{"compound": "W-site Zn in amorphous Ni₅₅W₄₅", "system": "avg. over sites", "method": "RPBE on r2SCAN geometries", "remark": "the same calculation in r2SCAN missed its lab check; a learned potential made the glass; only 1 site gave a value; sites were chosen for an easy hop of the host's atom", "activation energy of the vacancy hop relative to W's own (barrier difference less binding) [eV]": -0.88}